rev-vdW-DF2//r2SCAN+rVV10 run on amorphous InGaZnO₄ with 6.9 OH/nm², reaction O-Zr(NEtMe)3* + H2O → O-Zr(NEtMe)2(OH)* + HNEtMe (co-reactant's ligand exchange; following O-H* + Zr(NEtMe)4 → O-Zr(NEtMe)3* + HNEtMe; the grafted Zr is bonded to one O and one OH of the surface), 1.16 nm² surface cell (remark: not checked against measurements; one patch of a glass that a learned potential made) finished: precursor-state adsorption energy before reaction (negative = bound) = -0.88 eV, E(separated products) − E(separated reactants) = -1.02 eV, energy of the separated products relative to the separated reactants, at the best site found = -1.50 eV, pre-desorption reaction energy, from separated reactants to adsorbed products = -1.54 eV, energy of desorption of the gaseous product = 0.52 eV